Simulation summary

Within r2SCAN, Li₁₅Mn₄O(PO₄)₃P₄(013) (space group P2) (remark: perhaps lowered by a distortion) is found to have a surface energy per unit area of 0.9 J m⁻².

The (001) surface of thorium gold arsenide Th₄AuAs₃ (space group I4/mmm) was studied in r2SCAN+rVV10, where its surface energy per unit area equals 1.1 J m⁻².